- gas-phase dissociative ionization e⁻ + MeCH=NH → HCNH⁺ + CH3 + 2 e⁻, parent molecule: ethanimine: PBE0-D3(BJ)//ωB97X-D3(BJ) thermodynamic threshold (T = 0 K) 11.02 eV